First-principles data

formula; symmetry; case; theory; remark; surface formation energy [J/m²]
ordered Zr0.5Ti0.5N(10-10) slab; R-3m; thickness t = 3.6 Å; PET-OMAD-S (machine-learned potential); -; 2.84
CoPdNi; P3m1; (11-20) surface, 6.5 Å film; DFT (PBEsol); -; 2.16
B19 WIr(001) slab; Pmma; thickness t = 9.7 Å; DFT (PBEsol); doubtful: it includes the strain energy of another functional's geometry; 2.88
TaNbO5; P21/m; (010) surface, 5.7 Å film; DFT (PBEsol); -; 0.72
TiV4Si3 (titanium vanadium silicide); I4/mcm; (101)-oriented surface, thickness t = 10.6 Å; DFT (PBE); -; 2.06
CsCl-type CoTi(110) slab; -; thickness t = 16.9 Å; r2SCAN meta-GGA; doubtful: it includes the strain energy of another functional's geometry; 2.27
zinc-blende boron monophosphide(110) slab; -; thickness t = 6.4 Å; DFT (PBEsol); -; 2.17
InAl2Sb3; I-4m2; (100) surface, 4.4 Å film; r2SCAN meta-GGA; -; 0.48